Experimentally, RuGa (Pm-3m) has a = 3.01 Å (CsCl type). DFT-PBEsol gives B2 RuGa [Pm-3m, no. 221] a density of 10.61 g/cm³, a mean distance to the nearest neighbour of 2.590 Å, a lattice constant a of 2.990 Å and a mean distance from the Ga site to its 8 nearest neighbours of 2.590 Å. DFT-PBEsol gives VW2MoC4 [Pmm2, no. 25] a density of 11.72 g/cm³, a mean distance to the nearest neighbour of 2.159 Å, a lattice constant a of 2.876 Å, a lattice constant b of 5.569 Å, a lattice constant c of 4.975 Å and a mean distance from the V site to its 6 nearest neighbours of 2.153 Å. DFT-PBEsol gives Ba2AsCl [R-3m, no. 166] a density of 4.556 g/cm³, a mean distance to the nearest neighbour of 3.238 Å, a lattice constant a of 4.674 Å, a lattice constant c of 22.26 Å and a mean distance from the As site to its 6 nearest neighbours of 3.200 Å. Experiment gives AgBiTe2 (phase not stated) a density of 8.14 g/cm³ (X-ray density). DFT-PBEsol gives AgBiTe2 [R-3m] a density of 8.444 g/cm³, a mean distance to the nearest neighbour of 2.998 Å, a lattice constant a of 4.350 Å, a lattice constant c of 20.59 Å and a mean distance from the Ag site to its 6 nearest neighbours of 2.951 Å. Experimentally, Na2Se (Fm-3m) has a density of 2.62 g/cm³ (298 K) and a = 6.82 Å (CaF2 type). DFT-PBEsol predicts that antifluorite Na2Se [Fm-3m] has a density of 2.663 g/cm³, a mean distance to the nearest neighbour of 2.936 Å, a lattice constant a of 6.780 Å and a mean distance from the Se site to its 8 nearest neighbours of 2.936 Å. In the lab, unstrained BN (zincblende, F-43m) shows a density of 3.45 g/cm³ (298 K). DFT-PBEsol gives BN [F-43m] (+1.2% uniaxial strain along [001]) a density of 3.485 g/cm³, a mean distance to the nearest neighbour of 1.566 Å, a shortest distance from B to its first shell of neighbours of 1.566 Å, a longest distance from B to its first shell of neighbours of 1.566 Å and a mean transverse strain of -0.215 %. DFT-PBEsol gives TaV2N3 [P-6m2] a density of 9.794 g/cm³, a mean distance to the nearest neighbour of 2.090 Å, a lattice constant a of 2.800 Å, a lattice constant c of 8.114 Å and a mean distance from the V site to its 6 nearest neighbours of 2.072 Å. DFT-PBEsol gives Sc3GaN4 [R-3m] a density of 5.035 g/cm³, a mean distance to the nearest neighbour of 2.198 Å, a lattice constant a of 3.137 Å, a lattice constant c of 30.25 Å and a mean distance from the Ga site to its 6 nearest neighbours of 2.161 Å.